| formula | case | theory | remark | apparent activation energy relative to the separated reactants [eV] | barrier height measured from the adsorbed state [eV] | final-state energy with products adsorbed, relative to reactants at infinite separation [eV] | ΔE, separated reactants → separated products [eV] |
|---|---|---|---|---|---|---|---|
| amorphous SiO₂ surface with an OH density of 4.1 nm⁻² | reaction [C4H10O2Si]H* + MoO2Cl2 → [C4H10O2Si]MoO2Cl* + HCl at a full inhibitor layer of butyltrihydroxysilane (bound by Si(nBu)(OH)3 + H* → SiC4H11O2* + H2O; 2.8 per nm²), 1.45 nm² of surface per supercell | ωB97M-V//r2SCAN+rVV10 | not checked against measurements; one patch of a glass that a learned potential made; the slab has a lower form | -0.25 | 0.81 | -0.46 | -0.22 |